formula	space group	system	method	result
BaCaGe4	P6/mmm	wavelength: 800, thickness: 10	GGA-PBEsol	smallest principal plasma frequency ħω_p 2.85 eV; 800 nm reflectivity 56 %; plasmonic figure of merit −ε′/ε″ at 800 nm 0.31; L* 78; red–green coordinate a* 0.00; CIELAB b* 7
PdCu<sub>3</sub>Zn<sub>4</sub>	Im-3m	-	r²SCAN	smallest principal plasma frequency ħω_p 8.58 eV; flat-surface solar absorptance 17 %; plasmonic figure of merit −ε′/ε″ at 633 nm 5.25; 633 nm reflectivity 92 %; T<sub>vis</sub> (daylight, 10 nm thick film) 60 %
Zr<sub>3</sub>InN	Cmcm	wavelength: 633, thickness: 10	GGA-PBEsol	smallest principal plasma frequency ħω_p 2.26 eV; principal plasma energy ratio ħω_p,mid/ħω_p,max 0.60; 633 nm reflectivity 52 %; plasmonic figure of merit −ε′/ε″ at 633 nm 0.00; L* 76; red–green coordinate a* 0.00
LiMoO<sub>3</sub>	Imm2	wavelength: 633, thickness: 10	GGA-PBEsol	smallest principal plasma frequency ħω_p 4.78 eV; principal plasma energy ratio ħω_p,mid/ħω_p,max 1; width of the photon-energy interval showing hyperbolic behaviour 0.00 eV
ThPtP	I4<sub>1</sub>md	wavelength: 633, thickness: 10	GGA-PBEsol	smallest principal plasma frequency ħω_p 1.96 eV; principal plasma energy ratio ħω_p,mid/ħω_p,max 1; 633 nm reflectivity 43 %; plasmonic figure of merit −ε′/ε″ at 633 nm 0.00; L* 72; red–green coordinate a* -2
W4Mo	I4/m	wavelength: 633, thickness: 10	r²SCAN	smallest principal plasma frequency ħω_p 7.34 eV; 633 nm reflectivity 55 %; plasmonic figure of merit −ε′/ε″ at 633 nm 0.00; L* 80; red–green coordinate a* -2; CIELAB b* 3
CaTaN<sub>2</sub>	Fd-3m	-	r²SCAN	smallest principal plasma frequency ħω_p 4.27 eV; flat-surface solar absorptance 50 %; T<sub>vis</sub> (daylight, 200 nm thick film) 2 %; principal plasma energy ratio ħω_p,mid/ħω_p,max 1
Ca<sub>2</sub>Ag	Pnma	-	r2SCAN+rVV10	smallest principal plasma frequency ħω_p 3.38 eV; flat-surface solar absorptance 24 %; plasmonic figure of merit −ε′/ε″ at 300 nm 0.00; principal plasma energy ratio ħω_p,mid/ħω_p,max 0.99